Relaxed structures from a DFT study of Sc(MeCp)3 adsorbed on Al/Sc-terminated Al3Sc(111) precovered with 6.9 H per nm²

They can include metastable forms and reference structures, such as a clean host or a free molecule. Learned potentials proposed many of the starting structures, and made any amorphous part.

A slab (Al84C18H35Sc29), relaxed in rev-vdW-DF2 with the first 56 atoms held:
166
Lattice="15.3199 0 0 -7.66 13.2674 0 0 0 30" pbc="T T F"
Sc 0 0 6
Al 7.66 0 6
Al 2.736 0.948 6
Al 10.396 0.948 6
Sc 5.471 1.895 6
Al 13.131 1.895 6
Al 0.547 2.843 6
Al 8.207 2.843 6
Al 3.283 3.791 6
Sc 10.943 3.791 6
Al -1.641 4.738 6
Al 6.018 4.738 6
Sc 1.094 5.686 6
Al 8.754 5.686 6
Al -3.83 6.634 6
Al 3.83 6.634 6
Al -1.094 7.581 6
Sc 6.566 7.581 6
Al 1.641 8.529 6
Al 9.301 8.529 6
Sc -3.283 9.477 6
Al 4.377 9.477 6
Al -0.547 10.424 6
Al 7.113 10.424 6
Al -5.471 11.372 6
Sc 2.189 11.372 6
Al -2.736 12.32 6
Al 4.924 12.32 6
Al 6.018 0.316 8.364
Al 13.678 0.316 8.364
Al 1.094 1.264 8.364
Sc 8.754 1.264 8.364
Al 3.83 2.211 8.364
Al 11.49 2.211 8.364
Sc -1.094 3.159 8.364
Al 6.566 3.159 8.364
Al 1.641 4.107 8.364
Al 9.301 4.107 8.364
Sc 4.377 5.054 8.364
Al 12.037 5.054 8.364
Al -0.547 6.002 8.364
Al 7.113 6.002 8.364
Al 2.189 6.95 8.364
Sc 9.848 6.95 8.364
Al -2.736 7.897 8.364
Al 4.924 7.897 8.364
Sc 0 8.845 8.364
Al 7.66 8.845 8.364
Al -4.924 9.793 8.364
Al 2.736 9.793 8.364
Al -2.189 10.74 8.364
Sc 5.471 10.74 8.364
Al 0.547 11.688 8.364
Al 8.207 11.688 8.364
Sc -4.377 12.636 8.364
Al 3.283 12.636 8.364
Al 4.39 0.637 10.732
Sc 12.03 0.636 10.727
Al 7.08 1.586 10.726
Sc 2.186 2.513 10.724
Al 9.843 2.53 10.734
Sc 7.661 4.425 10.725
Al 2.714 5.369 10.735
Sc -2.182 6.305 10.707
Al 5.489 6.337 10.741
Sc 3.292 8.206 10.726
Al 1.114 10.124 10.731
Sc 8.745 10.101 10.713
Sc -1.09 12 10.712
Al 6.576 12.024 10.738
Al -0.538 1.589 10.775
Al 4.906 3.516 10.805
Al 12.583 3.458 10.773
Al -0.013 4.418 10.774
Al 10.382 5.371 10.773
Al 0.564 7.28 10.758
Al 8.222 7.279 10.784
Al -4.359 8.198 10.802
Al -1.649 9.16 10.755
Al 5.998 9.183 10.772
Al -3.805 11.038 10.79
Al 3.832 11.076 10.765
Al -5.994 12.925 10.77
Al 1.618 12.968 10.758
Al 2.78 0.867 13.13
Al 10.318 0.952 13.114
Sc 5.446 1.915 13.116
Al 8.185 2.771 13.135
Sc 10.895 3.746 13.131
Sc 1.094 5.721 13.126
Al -1.031 7.601 13.073
Sc 6.539 7.633 13.136
Al -0.475 10.353 13.139
Al 7.033 10.467 13.143
Al -5.421 11.305 13.133
Sc 2.165 11.42 13.114
Sc -7.616 13.258 13.127
Al 7.601 0.029 13.169
Al 13.173 1.888 13.21
Al 0.525 2.886 13.202
Al 3.237 3.804 13.174
Al -1.675 4.7 13.189
Al 6.032 4.785 13.173
Al 8.728 5.729 13.214
Al 3.867 6.538 13.177
Al 11.456 6.572 13.193
Al 9.344 8.513 13.194
Al 1.675 8.582 13.167
Al 4.326 9.539 13.183
Al 4.945 12.33 13.2
Al -2.743 12.351 13.189
Sc -3.219 9.454 13.269
H 11.427 2.043 14.145
H 3.698 2.25 14.142
H 6.624 3.262 14.14
H -0.65 6.132 14.145
H -2.621 7.676 14.054
H 4.763 7.922 14.144
H 7.651 9.044 14.146
H -1.97 10.849 14.069
H 8.26 11.552 14.129
H 0.415 11.72 14.138
H 3.272 12.807 14.148
H 1.315 1.233 14.162
H 9.125 3.994 14.161
H 2.304 7.045 14.15
H -1.498 8.12 15.992
H -4.088 8.948 15.976
H -4.295 12.717 16.027
C -3.215 9.571 16.183
C -1.858 9.108 16.271
H -5.357 11.328 16.312
H 0.984 8.326 16.539
C -3.253 10.927 16.595
C -1.062 10.209 16.661
H 0.02 10.237 16.697
C -4.444 11.828 16.665
H 0.242 6.75 16.904
C -1.924 11.297 16.938
H -1.608 12.296 17.24
C 0.833 7.576 17.329
H 1.828 7.168 17.571
H -4.628 12.197 17.686
H -5.255 9.717 17.896
H 10.679 7.212 18.645
C 0.193 8.142 18.559
Sc -2.18 9.269 18.742
H 0.971 10.233 18.673
C -4.721 9.44 18.796
C 0.388 9.428 19.115
C -4.401 8.123 19.192
H -0.942 6.381 19.348
C -0.627 7.417 19.471
C -4.218 10.325 19.778
H -4.317 11.41 19.779
C -0.278 9.493 20.369
C -3.775 8.194 20.466
C -0.861 8.229 20.608
C -3.655 9.552 20.838
H -0.283 10.343 21.049
H -3.45 7.338 21.052
H -1.391 7.933 21.504
H -2.726 11.099 22.03
C -3.179 10.103 22.147
H -2.441 9.451 22.635
H -4.024 10.213 22.847

A slab (Al84H14Sc28), relaxed in rev-vdW-DF2 with the first 56 atoms held:
126
Lattice="15.3199 0 0 -7.66 13.2674 0 0 0 30" pbc="T T F"
Sc 0 0 6
Al 7.66 0 6
Al 2.736 0.948 6
Al 10.396 0.948 6
Sc 5.471 1.895 6
Al 13.131 1.895 6
Al 0.547 2.843 6
Al 8.207 2.843 6
Al 3.283 3.791 6
Sc 10.943 3.791 6
Al -1.641 4.738 6
Al 6.019 4.738 6
Sc 1.094 5.686 6
Al 8.754 5.686 6
Al -3.83 6.634 6
Al 3.83 6.634 6
Al -1.094 7.581 6
Sc 6.566 7.581 6
Al 1.641 8.529 6
Al 9.301 8.529 6
Sc -3.283 9.477 6
Al 4.377 9.477 6
Al -0.547 10.424 6
Al 7.113 10.424 6
Al -5.471 11.372 6
Sc 2.189 11.372 6
Al -2.736 12.32 6
Al 4.924 12.32 6
Al 6.019 0.316 8.364
Al 13.678 0.316 8.364
Al 1.094 1.264 8.364
Sc 8.754 1.264 8.364
Al 3.83 2.211 8.364
Al 11.49 2.211 8.364
Sc -1.094 3.159 8.364
Al 6.566 3.159 8.364
Al 1.641 4.107 8.364
Al 9.301 4.107 8.364
Sc 4.377 5.054 8.364
Al 12.037 5.054 8.364
Al -0.547 6.002 8.364
Al 7.113 6.002 8.364
Al 2.189 6.95 8.364
Sc 9.848 6.95 8.364
Al -2.736 7.897 8.364
Al 4.924 7.897 8.364
Sc 0 8.845 8.364
Al 7.66 8.845 8.364
Al -4.924 9.793 8.364
Al 2.736 9.793 8.364
Al -2.189 10.74 8.364
Sc 5.471 10.74 8.364
Al 0.547 11.688 8.364
Al 8.207 11.688 8.364
Sc -4.377 12.636 8.364
Al 3.283 12.636 8.364
Al 4.389 0.638 10.734
Sc 12.042 0.621 10.722
Al 7.117 1.572 10.73
Sc 2.185 2.521 10.725
Al 9.867 2.539 10.731
Al 0.009 4.436 10.735
Sc 7.659 4.407 10.728
Sc -2.201 6.314 10.72
Al 5.487 6.328 10.73
Al 8.179 7.267 10.733
Al -4.369 8.232 10.74
Sc 3.284 8.2 10.723
Al 1.106 10.111 10.739
Sc 8.755 10.11 10.719
Al 3.808 11.056 10.733
Sc -1.089 11.992 10.719
Al 6.582 12.021 10.739
Al -0.568 1.6 10.773
Al 4.935 3.491 10.764
Al 12.582 3.488 10.77
Al 2.755 5.345 10.764
Al 10.366 5.384 10.768
Al 0.559 7.266 10.775
Al -1.643 9.142 10.774
Al 6.002 9.202 10.809
Al -3.836 11.079 10.819
Al -6.011 12.966 10.778
Al 1.635 12.981 10.807
Sc -0.024 0.047 13.135
Sc 5.516 1.904 13.096
Al 0.454 2.877 13.147
Sc 10.905 3.825 13.125
Sc 1.139 5.656 13.124
Al 3.88 6.538 13.132
Al 11.414 6.641 13.123
Sc 6.549 7.598 13.121
Al 9.295 8.465 13.138
Sc -3.288 9.454 13.149
Al -0.509 10.327 13.139
Sc 2.187 11.376 13.13
Al 2.79 0.924 13.219
Al 10.413 0.975 13.172
Al 13.071 1.943 13.179
Al 8.256 2.719 13.167
Al 3.337 3.731 13.176
Al -1.627 4.735 13.197
Al 6.009 4.759 13.208
Al 8.695 5.708 13.182
Al -1.052 7.527 13.182
Al 1.642 8.533 13.201
Al 4.34 9.482 13.175
Al 7.135 10.467 13.169
Al -5.498 11.415 13.193
Al 4.962 12.218 13.172
Al -2.735 12.355 13.193
Al -0.028 13.259 13.173
H 13.517 0.322 14.139
H 1.103 1.449 14.135
H 6.726 3.209 14.126
H 1.681 3.953 14.13
H 9.139 4.099 14.136
H 12.034 5.216 14.14
H 2.381 6.946 14.142
H -2.754 7.736 14.147
H 4.791 7.919 14.134
H 7.729 8.95 14.141
H -5.075 9.746 14.15
H -2.046 10.783 14.136
H 0.417 11.682 14.134
H 3.384 12.725 14.138
